{"compound": "Hg2Zn6S6TeSe", "space_group": "Pm", "method": "PBEsol", "alloy formation enthalpy from the R3m parent compounds HgZn₃S₃Te and HgZn₃S₃Se [meV atom⁻¹]": 0.354}